Simulation summary

Ru(acac)3 adsorbed on Al-terminated RuAl(100) precovered with 4.3 C2H5 per nm², 1.61 nm² cell, acac: acetylacetonate by rev-vdW-DF2 => shortest O-Al distance (adsorbate O, surface Al) 1.78 Å, d_max(C-C) within the adsorbate 1.51 Å, maximum Ru–O bond distance in the adsorbate 2.29 Å, maximum C–O bond distance in the adsorbate 1.41 Å, maximum Ru–C bond distance in the adsorbate 2.43 Å